Task: estimate the DFT (PBEsol) result for Sr4O2I3Br [Cm] (remark: doubtful).
Answer: electron effective mass m* 0.53 m0

Task: estimate the DFT-LDA result for Al5P3As2 [C2] (remark: doubtful).
Answer: electron effective mass m* 0.32 m0

Task: estimate the TASK result for Ca1 Te5 Zn4 [I-4m2, #119].
Answer: electron effective mass m* 0.19 m0

Task: estimate the rev-vdW-DF2 result for ordered Sc0.2In0.6Al0.2N [R3m, #160].
Answer: electron effective mass m* 0.13 m0

Q: What does r2SCAN+D3(BJ)-ATM give for GaVO4 [Fd-3m] (remark: doubtful)?
A: The electron effective mass m* is 2.23 m0.

Task: estimate the SCAN+rVV10 result for I1 Se1 Y1 [Pmmn, #59] (remark: doubtful).
Answer: electron effective mass m* 0.65 m0

Task: estimate the r2SCAN meta-GGA result for LiLa2NbO6 [P21/c].
Answer: electron effective mass m* 2.13 m0

Q: What does r2SCAN+D3(BJ) give for N1 S1 Ta1 [R-3m, #166]?
A: The electron effective mass m* is 0.50 m0.

Q: What does r2SCAN meta-GGA give for Pb3 S2 Se1 [P-3m1, #164] (remark: doubtful)?
A: The electron effective mass m* is 0.16 m0.

Q: What does GLLB-SC give for Ge2 Se6 Sn1 [C2/c, #15]?
A: The electron effective mass m* is 0.32 m0.

Task: estimate the DFT (PBEsol) result for GdSeF [P4/nmm].
Answer: electron effective mass m* 1.27 m0

Q: What does TASK give for CdHgZn2Te4 [Cm]?
A: The electron effective mass m* is 0.10 m0.